Formula  Space group  System  Method  Remark  Result
CuRuW  I4mm  -  hybrid DFT (HSE06)  -  density of states N(E) averaged over approximately E$_{F}$ ± 0.2 eV 0.535 states/eV per atom; mean carrier speed at the Fermi energy 3.626 10⁵ m/s
Ni$_{3}$Ru$_{4}$Cu  P2/m  -  DFT (r2SCAN)  doubtful: the average over energy may be far from the value at the Fermi level itself, and can even change the other way  density of states N(E) averaged over approximately E$_{F}$ ± 0.2 eV 1.238 states/eV per atom
Co$_{7}$Ti  Fm$\bar{3}$m  under biaxial strain of -1.5% in the (001) plane  DFT (r2SCAN)  doubtful  density of states N(E) averaged over approximately E$_{F}$ ± 0.2 eV 0.656 states/eV per atom; spin polarization near the Fermi level -75.62 %; maximum local spin moment 2.081 μ_B
Pb$_{2}$Ag$_{2}$Y  I4/mmm  -  BLYP  doubtful: it relaxed to a cell whose proportions differ from the given one's by over 8%  density of states N(E) averaged over approximately E$_{F}$ ± 0.2 eV 0.589 states/eV per atom